[PBEsol] BaPb3S4 (space group Cmmm): computed energy band gap = 0.75 eV